Simulation summary

r²SCAN predicts that BaPtZn (space group Pnma) has a Bader partial charge averaged over Ba sites of 1.24 e, a Bader partial charge averaged over Pt sites of -1.41 e and a Bader partial charge averaged over Zn sites of 0.17 e.
r2SCAN+U predicts that MnCr2AsO8 (space group Cmmm) has a Bader partial charge averaged over Mn sites of 2.05 e, a Bader partial charge averaged over Cr sites of 2.02 e, a Bader partial charge averaged over As sites of 2.91 e and a Bader partial charge averaged over O sites of -1.12 e.
r2SCAN+rVV10 gives C12H8Br2CoN4 (space group Pnnm) a Bader partial charge averaged over Co sites of 1.19 e, a Bader partial charge averaged over C sites of 0.36 e, a Bader partial charge averaged over N sites of -1.29 e, a Bader partial charge averaged over H sites of 0.11 e and a Bader partial charge averaged over Br sites of -0.62 e.
r2SCAN+rVV10 gives La6RuBi2 (space group P-62m) a Bader partial charge averaged over La sites of 0.91 e, a Bader partial charge averaged over Ru sites of -2.07 e and a Bader partial charge averaged over Bi sites of -1.71 e.